Relaxed structures from a DFT study of interstitial O near the interface of amorphous HfO2 on amorphous Al2O3

They can include metastable forms and reference structures, such as a clean host or a free molecule. Learned potentials proposed many of the starting structures, and made any amorphous part.

A periodic cell (Al52Hf40O159, charge -2), relaxed in r2SCAN:
251
Lattice="11 0 0 0 11 0 0 0 23.3476" pbc="T T T"
Al 0.925 1.117 0.04
O 0.772 4.731 0.155
Al 7.577 5.396 0.221
O 5.416 8.646 0.236
Hf 4.838 2.315 0.377
Hf 10.537 6.614 0.427
O 9.793 2.944 0.612
O 3.945 5.898 0.627
O 2.238 10.962 0.594
Hf 8.18 1.769 0.866
O 6.731 6.764 1.023
Hf 7.316 8.79 1.12
Hf 4.327 10.186 1.102
O 3.099 8.476 1.227
O 9.193 7.849 1.271
O 0.683 8.054 1.475
O 8.302 10.84 1.464
O 1.03 1.96 1.612
O 7.595 4.589 1.795
O 4.17 1.24 1.883
O 5.062 3.725 1.883
O 10.143 5.516 2.14
Hf 0.09 3.739 2.222
Hf 5.227 5.697 2.202
O 5.951 9.906 2.332
O 6.896 1.73 2.535
Hf 2.303 0.847 2.869
O 1.693 4.464 3.043
Hf 10.339 8.568 3.04
O 3.356 10.169 3.068
O 3.662 6.673 3.24
O 8.184 9.056 3.23
O 0.643 10.243 3.194
Hf 2.498 8.344 3.287
Hf 8.452 5.208 3.47
Hf 7.269 10.924 3.52
O 9.584 3.397 3.602
O 6.582 6.413 3.648
Hf 5.377 2.696 3.66
O 0.857 7.386 3.954
O 9.328 7.021 4.125
O 3.626 1.935 4.184
O 4.599 4.567 4.226
O 9.028 0.596 4.375
O 1.293 1.362 4.524
O 7.063 3.888 4.456
Hf 2.631 5.312 4.565
Hf 7.5 7.917 4.841
O 6.5 1.474 5.053
Hf 8.471 2.461 5.111
O 10.426 9.14 5.071
Hf 10.889 0.089 5.216
O 3.138 8.492 5.198
O 6.66 9.825 5.259
O 2.084 3.657 5.603
Hf 5.767 5.541 5.676
O 7.797 5.962 5.733
O 10.108 5.021 5.948
Hf 10.619 7.227 5.913
O 5.73 7.559 5.864
O 1.384 6.08 6.047
O 4.21 0.271 6.082
Hf 2.679 1.706 6.084
O 10.304 2.044 6.146
Hf 4.657 9.29 6.131
O 3.86 5.806 6.477
O 8.569 8.295 6.467
O 1.451 0.006 6.66
O 4.513 2.917 6.863
O 8.141 3.187 6.945
Hf 0.685 4.189 6.955
Hf 5.696 1.256 7.156
O 0.984 8.261 7.236
O 9.906 10.627 7.32
O 7.76 0.858 7.357
Hf 7.917 9.846 7.429
Hf 8.537 5.114 7.451
O 6.367 5.082 7.583
Hf 2.582 6.992 7.614
O 1.64 2.446 7.781
O 9.893 6.732 7.845
O 5.867 10.182 7.811
O 3.76 8.703 7.906
Hf 9.478 1.771 8.019
Hf 0.662 9.984 8.231
O 10.149 3.808 8.368
O 1.579 5.347 8.363
O 3.885 0.872 8.627
Hf 4.945 4.086 8.582
O 6.032 2.372 8.891
O 8.377 9.223 9.25
O 0.032 0.848 9.306
O 4.163 5.936 9.292
Hf 4.315 10.007 9.438
O 8.415 5.495 9.5
Hf 2.223 1.705 9.584
O 3.243 3.538 9.636
O 2.14 10.383 9.674
Hf 9.495 7.342 9.751
O 0.01 8.739 9.821
O 8.895 2.196 9.934
O 2.226 7.329 9.888
O 5.811 8.497 10.024
Hf 2.223 5.253 10.251
O 0.845 3.782 10.516
Hf 9.618 4.064 10.455
O 5.878 10.98 10.469
O 5.662 4.026 10.745
Hf 5.599 1.935 10.832
Hf 4.562 7.173 10.845
O 10.585 6.063 10.94
Hf 7.313 9.605 10.989
Hf 10.226 0.86 11.233
O 3.719 1.517 11.218
O 3.632 8.988 11.205
Hf 1.524 8.905 11.259
O 8.435 7.871 11.424
O 1.298 1.455 11.561
O 8.301 0.279 11.709
O 8.297 4.457 11.997
Al 6.569 4.786 12.004
O 3.232 5.97 11.973
O 6.178 6.525 11.98
O 10.185 2.716 12.054
O 0 10.123 12.056
Al 0.889 3.19 12.196
O 6.512 2.089 12.632
Al 2.754 1.218 12.704
Al 10.77 6.288 12.704
O 1.133 7.469 12.773
Al 7.54 7.349 12.916
O 6.912 9.103 12.948
O 0.65 4.784 13.072
O 2.134 10.491 13.209
Al 8.162 1.339 13.265
O 2.254 2.918 13.332
O 9.104 6.349 13.519
O 4.273 0.644 13.607
O 9.857 0.754 13.636
Al 2.749 6.629 13.585
O 6.627 4.63 13.797
Al 0.348 10.683 13.835
Al 8.41 4.556 13.933
O 3.543 8.213 13.952
Al 5.666 1.539 14.12
O 8.663 2.82 14.245
Al 3.59 10.033 14.239
O 4.398 5.884 14.428
O 7.06 0.471 14.456
Al 6.859 9.708 14.621
Al 1.544 4.102 14.66
O 6.777 7.312 14.695
O 0.87 1.21 14.879
Al 10.233 2.121 14.901
O 1.969 5.861 15.038
Al 4.909 7.55 14.965
Al 5.428 4.635 15.077
O 5.198 9.485 15.235
O 10.81 9.653 15.18
O 5.295 2.82 15.274
O 10.856 3.82 15.337
O 8.23 9.18 15.613
O 8.462 5.19 15.776
O 3.076 10.816 15.761
Al 8.209 7.3 15.861
Al 2.203 1.37 16.019
O 2.43 3.212 15.951
O 9.975 7.102 16.183
O 9.632 1.206 16.294
Al 10.267 5.194 16.428
Al 9.332 10.411 16.355
Al 0.056 8.472 16.461
O 4.277 7.366 16.625
O 5.894 4.936 16.807
Al 2.333 6.309 16.775
Al 5.563 2.363 17.024
Al 4.334 10.311 17.007
O 1.636 7.984 17.081
O 5.364 0.689 17.163
O 7.299 2.831 17.309
Al 7.632 4.644 17.303
O 0.737 5.615 17.323
O 7.37 7.138 17.454
Al 8.53 1.62 17.578
O 10.414 9.736 17.639
O 8.041 10.94 17.619
O 2.434 1.591 17.727
Al 2.611 3.408 17.776
Al 5.598 7.569 17.767
O 9.64 4.386 17.949
O 3.188 5.207 17.872
O 5.527 9.307 18.034
O 4.456 3.153 18.1
O 2.918 10.169 18.21
Al 4.865 4.868 18.426
Al 2.049 8.747 18.61
Al 6.908 10.21 18.732
O 1.168 3.616 18.878
Al 0.23 5.143 18.995
O 9.239 1.984 19.128
O 7.624 5.038 19.074
O 5.375 6.476 19.087
Al 8.007 6.913 19.224
Al 2.661 0.706 19.253
Al 10.704 10.439 19.285
O 9.743 6.734 19.451
O 7.789 8.821 19.453
O 0.839 0.732 19.626
Al 8.917 3.795 19.575
O 3.124 7.992 19.737
O 0.665 9.012 19.723
O 6.811 0.521 20.028
O 1.118 6.367 20.018
O 2.682 2.241 20.305
Al 0.891 2.48 20.251
O 5.135 4.363 20.295
Al 10.907 7.564 20.434
O 3.854 10.939 20.367
O 9.469 10.676 20.504
Al 8.379 1.233 20.572
O 10.413 4.039 20.613
Al 4.029 9.163 20.717
O 7.906 2.994 20.818
Al 5.739 6.013 20.882
Al 2.691 6.593 20.852
O 7.248 6.947 20.914
O 5.704 9.508 21.008
Al 3.702 3.383 21.103
Al 7.201 8.668 21.122
Al 5.372 0.391 21.199
O 2.764 4.884 21.267
O 5.096 2.226 21.459
Al 6.418 3.439 21.523
O 4.428 6.995 21.535
O 0.526 2.288 22.065
O 10.773 8.02 22.147
O 3.195 9.172 22.249
O 6.393 5.013 22.306
Al 9.393 10.396 22.277
O 8.55 0.955 22.365
Al 10.469 3.816 22.48
O 8.085 9.219 22.535
O 2.095 6.931 22.616
O 9.234 5.336 22.835
O 5.225 0.35 23.018
O 3.324 3.348 22.992
O 10.978 10.613 23.009
Al 2.561 5.056 23.07
O 6.768 2.728 23.239
Al 3.96 7.566 23.186
Hf 1.455 9.066 23.236

A periodic cell (Al52Hf40O159), relaxed in r2SCAN:
251
Lattice="11 0 0 0 11 0 0 0 23.3476" pbc="T T T"
Al 7.771 5.734 0.003
O 0.754 4.528 0.13
Al 3.341 7.1 0.062
Hf 0.041 6.563 0.212
Hf 4.695 2.309 0.426
Hf 1.138 9.502 0.373
O 9.679 3.08 0.523
O 3.776 5.417 0.521
O 2.377 0.174 0.59
O 7.188 7.283 0.638
Hf 8.174 1.855 0.815
O 10.13 8.324 1.141
Hf 8.12 8.964 1.097
Hf 4.585 10.092 1.106
O 1.713 7.576 1.178
O 4.433 7.803 1.403
O 8.624 0.006 1.488
O 7.458 4.974 1.607
O 0.979 1.964 1.703
O 6.377 9.835 1.837
Hf 5.347 5.798 1.907
O 4.434 1.131 1.992
O 5.052 3.739 1.972
O 10.179 5.69 2.012
Hf 0.075 3.8 2.149
O 0.951 9.833 2.429
O 7.069 1.764 2.628
Hf 2.331 0.719 2.78
O 3.486 9.966 2.772
O 1.644 4.42 3.052
Hf 2.895 8.016 3.087
Hf 10.689 8.289 3.161
O 8.48 9.029 3.182
Hf 8.43 5.268 3.345
O 3.893 6.275 3.349
Hf 7.426 10.905 3.401
O 9.554 3.5 3.535
O 6.594 6.463 3.51
Hf 5.299 2.631 3.685
O 1.202 7.142 3.731
O 3.487 1.829 4.13
O 9.425 6.952 4.203
O 7.095 3.966 4.351
O 8.995 0.568 4.502
O 1.255 0.875 4.466
O 4.516 4.233 4.611
Hf 2.589 5.177 4.616
Hf 7.469 7.934 4.744
O 6.371 9.75 4.729
O 3.207 8.476 4.994
O 10.788 9.139 4.98
Hf 8.409 2.519 5.066
O 6.474 1.548 5.156
Hf 10.779 0.088 5.502
O 1.904 3.519 5.575
Hf 5.711 5.557 5.652
O 7.745 6.047 5.761
O 5.762 7.588 5.877
Hf 4.634 9.28 6.024
O 4.178 0.261 6.068
Hf 2.631 1.634 6.105
O 10.048 5.079 6.133
O 1.32 6.051 6.068
Hf 10.525 7.18 6.104
O 10.29 2.084 6.196
O 8.588 8.608 6.228
O 3.811 5.85 6.486
O 1.423 0.015 6.842
O 8.095 3.172 6.918
O 4.34 2.81 6.986
Hf 0.632 4.129 7.021
Hf 5.652 1.234 7.185
O 0.911 8.208 7.33
O 9.904 10.617 7.417
O 7.73 0.817 7.514
O 6.274 5.009 7.529
Hf 8.417 5.108 7.495
Hf 7.919 9.83 7.59
Hf 2.554 6.955 7.666
O 5.878 10.114 7.681
O 1.598 2.429 7.834
O 3.697 8.7 7.844
O 9.585 6.923 7.867
Hf 9.425 1.794 8.091
O 10.061 3.806 8.426
O 1.484 5.341 8.413
Hf 0.646 9.934 8.376
O 3.856 0.787 8.647
Hf 4.863 4.034 8.612
O 5.992 2.36 8.916
O 4.108 5.905 9.291
O 10.988 0.821 9.373
O 8.392 9.243 9.378
Hf 4.277 9.932 9.42
O 8.367 5.481 9.546
Hf 2.207 1.659 9.609
O 3.172 3.52 9.68
O 2.121 10.345 9.754
O 2.226 7.318 9.934
Hf 9.427 7.33 9.873
O 10.988 8.681 9.927
O 8.845 2.18 9.998
O 5.79 8.454 10.009
Hf 2.171 5.235 10.298
O 5.856 10.95 10.406
Hf 9.573 4.051 10.522
O 0.774 3.785 10.553
O 5.607 3.99 10.777
Hf 5.605 1.899 10.868
Hf 4.531 7.137 10.859
O 10.527 6.045 11.008
Hf 7.239 9.604 11.067
O 3.718 1.501 11.226
O 3.64 8.961 11.235
Hf 10.182 0.842 11.294
Hf 1.522 8.891 11.357
O 8.369 7.867 11.498
O 1.281 1.446 11.583
O 8.238 0.27 11.767
O 8.236 4.428 12.045
O 3.208 5.949 12.004
O 6.131 6.491 12.02
O 10.159 2.696 12.116
Al 6.503 4.747 12.051
O 10.974 10.116 12.099
Al 0.868 3.17 12.221
Al 2.745 1.208 12.71
O 6.471 2.083 12.692
Al 10.739 6.27 12.769
O 1.109 7.448 12.827
Al 7.473 7.321 12.97
O 6.817 9.088 12.996
O 0.638 4.77 13.092
O 2.125 10.454 13.201
Al 8.116 1.328 13.326
O 2.248 2.909 13.348
O 4.262 0.631 13.61
O 9.06 6.327 13.556
Al 2.736 6.608 13.618
O 9.815 0.728 13.678
O 6.564 4.579 13.847
Al 0.332 10.671 13.862
Al 8.356 4.534 13.968
O 3.538 8.195 13.982
Al 5.622 1.543 14.183
Al 3.58 10.018 14.24
O 8.622 2.802 14.297
O 7.015 0.471 14.524
O 4.36 5.858 14.474
Al 1.518 4.094 14.66
O 6.741 7.288 14.728
Al 6.825 9.707 14.662
O 0.864 1.204 14.87
Al 10.216 2.112 14.907
Al 4.887 7.523 15.005
Al 5.368 4.598 15.122
O 1.939 5.839 15.056
O 10.808 9.634 15.193
O 10.831 3.804 15.334
O 5.171 9.491 15.296
O 5.21 2.785 15.39
O 8.22 9.167 15.607
O 3.087 10.841 15.744
O 8.415 5.188 15.784
Al 8.196 7.285 15.871
Al 2.198 1.365 16.009
O 2.406 3.217 15.968
O 9.969 7.059 16.186
O 9.657 1.205 16.322
Al 9.316 10.408 16.345
Al 10.247 5.176 16.424
Al 0.034 8.44 16.468
O 4.285 7.334 16.666
Al 2.291 6.256 16.79
O 5.846 4.883 16.865
Al 4.332 10.305 16.985
O 1.604 7.912 17.083
Al 5.508 2.386 17.162
O 5.315 0.709 17.347
O 7.249 2.839 17.35
Al 7.63 4.646 17.312
O 0.737 5.493 17.339
O 7.343 7.177 17.46
Al 8.521 1.651 17.561
O 10.347 9.68 17.623
O 8.012 10.975 17.594
O 2.506 1.576 17.715
Al 2.536 3.409 17.765
Al 5.598 7.622 17.791
O 9.592 4.373 17.925
O 3.205 5.176 17.89
O 5.496 9.334 18.031
O 2.901 10.08 18.135
O 4.423 3.167 18.42
Al 4.92 4.982 18.453
Al 2.083 8.651 18.606
Al 6.844 10.278 18.678
O 1.172 3.537 18.943
Al 0.162 5.038 19.014
O 7.608 5.122 19.046
O 9.137 2.066 19.131
Al 2.702 0.537 19.192
O 5.362 6.585 19.163
Al 7.982 6.983 19.243
Al 10.705 10.369 19.228
O 9.708 6.872 19.445
O 0.869 0.634 19.523
O 7.648 8.885 19.483
Al 8.821 3.857 19.578
O 3.127 7.853 19.737
O 0.689 8.969 19.664
O 1.104 6.256 19.961
O 6.738 0.461 20.081
Al 1 2.299 20.198
O 2.75 1.998 20.286
O 5.35 4.462 20.281
O 3.92 10.716 20.321
Al 3.975 3.222 20.383
Al 10.965 7.541 20.42
O 9.475 10.798 20.396
Al 8.282 1.305 20.53
O 10.273 4.235 20.537
Al 2.686 6.343 20.754
O 7.846 3.072 20.868
Al 3.995 8.94 20.875
Al 5.712 6.128 20.986
O 7.263 7.003 20.99
O 2.979 4.554 21.11
Al 5.314 0.34 21.228
Al 7.241 8.745 21.192
O 5.077 2.271 21.425
O 5.636 9.391 21.457
Al 6.388 3.527 21.646
O 4.285 7.037 21.683
O 0.471 2.406 21.912
O 2.477 9.298 21.96
O 10.924 8.017 22.13
Al 9.526 10.649 22.141
O 8.47 1.041 22.31
Al 10.363 3.873 22.346
O 6.375 5.138 22.423
O 1.959 6.386 22.423
O 8.348 9.354 22.438
O 9.421 5.507 22.729
Al 2.5 4.568 22.877
O 5.145 0.398 23.015
O 0.029 10.967 22.952
O 3.295 8.949 23.134
O 2.82 2.806 23.229
Al 1.331 1.56 23.31
O 6.623 2.754 23.306

A periodic cell (Al52Hf40O159), relaxed in r2SCAN:
251
Lattice="11 0 0 0 11 0 0 0 23.3476" pbc="T T T"
Al 3.325 7.243 0.001
O 0.761 4.57 0.138
Hf 0.05 6.595 0.256
Hf 1.221 9.557 0.34
Hf 4.726 2.334 0.446
O 9.654 3.128 0.529
O 3.79 5.554 0.528
O 2.474 0.162 0.615
O 7.084 7.269 0.639
Hf 8.187 1.855 0.808
Hf 4.507 10.048 0.985
O 1.753 7.654 1.145
Hf 8.045 8.963 1.1
O 10.022 8.231 1.168
O 4.411 7.919 1.324
O 8.606 10.993 1.47
O 1.044 1.971 1.587
O 7.49 4.995 1.584
O 6.314 9.871 1.82
O 5.094 3.808 1.946
Hf 5.373 5.874 1.852
O 4.434 1.202 2.018
O 10.195 5.643 2.01
Hf 0.098 3.762 2.126
O 0.894 9.876 2.363
O 7.074 1.792 2.608
Hf 2.351 0.773 2.747
O 3.467 9.991 2.714
O 1.659 4.425 3.037
Hf 2.889 8.054 3.07
Hf 10.659 8.37 3.15
O 8.433 9.058 3.18
Hf 8.46 5.273 3.311
O 3.906 6.333 3.31
Hf 7.374 10.92 3.384
O 9.564 3.485 3.522
O 6.614 6.479 3.498
Hf 5.296 2.666 3.651
O 1.174 7.204 3.676
O 3.485 1.867 4.137
O 9.419 6.976 4.182
O 7.103 3.99 4.34
O 1.244 0.904 4.432
O 8.969 0.58 4.485
O 4.512 4.266 4.593
Hf 2.602 5.196 4.587
Hf 7.458 7.946 4.738
O 6.358 9.768 4.746
Hf 8.398 2.532 5.044
O 3.186 8.521 4.981
O 10.766 9.177 4.984
O 6.453 1.569 5.131
Hf 10.768 0.127 5.48
O 1.909 3.545 5.566
Hf 5.713 5.57 5.645
O 7.739 6.077 5.783
O 5.743 7.598 5.858
O 1.309 6.072 6.032
Hf 4.624 9.291 6.018
O 4.169 0.275 6.069
Hf 2.625 1.653 6.084
O 10.037 5.086 6.119
Hf 10.504 7.189 6.084
O 10.289 2.106 6.187
O 8.583 8.612 6.231
O 3.803 5.878 6.462
O 1.414 0.032 6.821
O 8.09 3.179 6.91
O 4.337 2.823 6.988
Hf 0.623 4.136 6.999
Hf 5.646 1.244 7.169
O 0.898 8.218 7.312
O 9.895 10.639 7.411
O 7.718 0.827 7.493
O 6.262 5.01 7.526
Hf 8.409 5.114 7.49
Hf 2.537 6.963 7.637
Hf 7.914 9.84 7.582
O 5.869 10.121 7.686
O 1.596 2.44 7.825
O 3.687 8.702 7.839
O 9.588 6.919 7.865
Hf 9.412 1.807 8.078
O 10.059 3.813 8.424
O 1.486 5.343 8.39
Hf 0.641 9.946 8.351
Hf 4.867 4.03 8.618
O 3.855 0.787 8.655
O 5.988 2.354 8.92
O 4.109 5.902 9.297
O 10.992 0.83 9.367
O 8.383 9.242 9.372
Hf 4.274 9.929 9.413
O 8.36 5.479 9.547
Hf 2.207 1.66 9.598
O 3.166 3.52 9.676
O 2.115 10.339 9.745
O 2.209 7.314 9.926
Hf 9.422 7.33 9.865
O 10.978 8.69 9.911
O 8.84 2.179 9.991
O 5.787 8.446 10.015
Hf 2.168 5.236 10.278
O 5.851 10.94 10.418
Hf 9.566 4.048 10.518
O 0.766 3.797 10.561
O 5.605 3.98 10.79
Hf 5.606 1.89 10.873
Hf 4.53 7.13 10.862
O 10.513 6.048 11.014
Hf 7.239 9.598 11.065
O 3.717 1.508 11.233
O 3.63 8.951 11.232
Hf 10.193 0.832 11.284
Hf 1.514 8.877 11.333
O 8.362 7.857 11.496
O 1.284 1.447 11.582
O 8.25 0.258 11.772
O 3.195 5.942 12.003
O 6.123 6.478 12.035
O 10.152 2.682 12.113
O 8.232 4.425 12.059
Al 6.496 4.734 12.066
O 10.983 10.11 12.103
Al 0.859 3.168 12.223
Al 2.746 1.203 12.715
O 6.479 2.067 12.701
Al 10.728 6.264 12.773
O 1.103 7.439 12.83
Al 7.47 7.313 12.969
O 6.819 9.077 12.999
O 0.616 4.759 13.111
O 2.127 10.461 13.227
Al 8.127 1.311 13.329
O 2.231 2.897 13.366
O 4.271 0.623 13.609
O 9.049 6.326 13.577
Al 2.715 6.601 13.612
O 9.825 0.712 13.698
O 6.556 4.548 13.866
Al 0.339 10.654 13.874
Al 8.351 4.514 13.975
O 3.53 8.18 13.995
Al 5.634 1.525 14.192
Al 3.587 10.015 14.249
O 8.628 2.785 14.309
O 7.024 0.451 14.535
O 4.357 5.826 14.488
Al 1.512 4.073 14.671
O 6.734 7.275 14.735
Al 6.824 9.686 14.666
O 0.866 1.181 14.915
Al 10.22 2.09 14.923
Al 4.88 7.497 15.005
Al 5.361 4.562 15.141
O 1.938 5.821 15.062
O 10.819 9.608 15.205
O 5.166 9.481 15.296
O 5.227 2.742 15.439
O 10.834 3.779 15.355
O 8.217 9.148 15.619
O 8.409 5.162 15.8
O 3.121 10.864 15.762
Al 8.2 7.262 15.866
O 2.404 3.188 15.996
Al 2.192 1.347 16.059
O 9.975 7.029 16.203
O 9.667 1.193 16.345
Al 10.251 5.151 16.436
Al 9.305 10.394 16.356
Al 0.036 8.417 16.485
O 4.277 7.297 16.669
Al 2.304 6.24 16.789
O 5.827 4.819 16.904
Al 4.333 10.296 17.001
O 1.596 7.873 17.131
Al 5.522 2.368 17.224
Al 7.623 4.653 17.339
O 0.758 5.437 17.345
O 5.339 0.683 17.444
O 7.267 2.828 17.444
O 7.34 7.139 17.457
Al 8.563 1.648 17.605
O 10.322 9.643 17.626
O 8.02 10.983 17.619
O 2.523 1.56 17.788
Al 2.537 3.408 17.774
Al 5.598 7.601 17.788
O 9.605 4.357 17.943
O 3.207 5.158 17.898
O 5.489 9.307 17.995
O 2.867 10.039 18.114
O 4.369 3.131 18.5
Al 4.905 4.972 18.484
Al 2.085 8.614 18.658
Al 6.787 10.312 18.658
O 1.23 3.51 19.008
Al 0.191 5.028 19.027
O 7.625 5.143 19.067
Al 2.645 0.433 19.212
O 9.241 2.047 19.172
O 5.325 6.583 19.166
Al 7.996 7.011 19.249
Al 10.661 10.332 19.224
O 0.812 0.628 19.476
O 9.716 6.916 19.48
O 7.599 8.897 19.463
Al 8.822 3.861 19.582
O 0.683 8.979 19.678
O 1.124 6.266 19.943
O 3.076 7.926 19.903
O 6.729 0.46 20.094
Al 0.752 2.279 20.183
O 5.354 4.461 20.278
O 3.946 10.627 20.291
Al 3.965 3.248 20.421
O 9.448 10.756 20.402
Al 8.289 1.276 20.541
O 2.619 1.919 20.485
O 10.281 4.243 20.523
Al 10.989 7.551 20.458
O 7.828 3.041 20.816
Al 2.7 6.342 20.769
Al 5.743 6.123 20.983
O 7.275 7.021 20.985
O 2.975 4.557 21.12
Al 4.014 8.915 21.082
Al 5.299 0.33 21.245
Al 7.252 8.764 21.186
O 5.054 2.265 21.397
Al 6.396 3.508 21.629
O 5.673 9.407 21.553
O 2.556 1.036 21.695
O 4.341 7.005 21.69
O 0.391 2.467 21.914
O 0.026 8.078 22.156
Al 9.542 10.618 22.155
O 8.506 1.032 22.309
Al 10.368 3.921 22.373
O 6.419 5.121 22.39
O 1.963 6.407 22.411
O 8.367 9.321 22.447
O 9.44 5.569 22.709
O 3.126 9.028 22.71
Al 2.529 4.665 22.929
O 0.077 10.926 22.878
O 5.194 0.429 23.028
Al 1.517 1.612 23.135
O 6.648 2.749 23.272
O 2.894 2.969 23.325
Al 7.781 5.756 23.335
